Calculated properties

Ta(CH$_3$)Cl$_2$* decomposition to TaCl$_2$* and CH$_3$* over the N-terminated (10-11) facet of epsilon-TaN | rev-vdW-DF2 | d$_{TS}$(Ta-C), breaking bond: 2.92 Å | modulus of the imaginary harmonic frequency of the transition structure on a rigid slab: 163 cm-1 | q$_{ads}$(TS), net Bader charge: -0.31 e | ZPVE correction to the forward barrier height: -0.01 eV